{"compound": "MgGeN₂", "space_group": "P3m1", "system": "Bi atom occupying a Ge lattice site, -0.5% biaxial strain in the (0001) plane (indexed on the ordered cell), 1 in 9", "method": "HSE06", "computed gap between filled and empty levels [eV]": 0.407}
{"compound": "Zn₂PBr", "space_group": "P3m1", "method": "PBE+D3(BJ)", "lowest optical phonon at the zone centre (negative if imaginary) [cm⁻¹]": 45.66}
{"compound": "Al₃GaSb₃As", "space_group": "R3m", "method": "PET-OMAD-S (machine-learned potential)", "formation energy [eV per atom]": -0.2}
{"compound": "(111) L12 Fe₃Ni surface", "space_group": "Pm3̄m", "system": "film thickness 6.0 Å", "method": "LDA", "density of states within about 0.2 eV of the Fermi level [states/eV per atom]": 1.497, "spin polarisation near the Fermi level [%]": -30.75, "largest spin moment on one atom [μB]": 2.452}